Computed values

crystal  case  functional  result
gaseous Cu(vtms)  name: (vinyltrimethylsilane)copper  ωB97M-V//ωB97X-D3(BJ)  weight of Cu-centered 4s orbitals in the fragmented anion's excess-electron orbital 98 %; r.m.s. radius of the captured electron's orbital in the anion after dissociation 2.2 angstrom
gaseous Cu(acac)(OH2)  name: (acetylacetonato)(aqua)copper  ωB97M-V//ωB97X-D3(BJ)  weight of Cu-centered 4s orbitals in the fragmented anion's excess-electron orbital 77 %; weight of O-centered 2p orbitals in the fragmented anion's excess-electron orbital 4 %; portion of the attached electron's MO in the fragmented anion not spanned by the occupied free-atom shells 13 %; r.m.s. radius of the captured electron's orbital in the anion after dissociation 2.2 angstrom